Calculated properties

B3LYP-D4/C-PCM with 12 explicit outer waters gives the dication [Pt(C2H8N2)2]²⁺ in water (square planar, singlet, ligand bound by 4 amine N; ligand, in any protonation state: ethylenediamine) an average Pt–N(amine) bond length of 2.072 Å, a H-bond count with outer waters (solute as donor) of 6 and a number of hydrogen bonds accepted from outer-sphere water molecules of 0.00.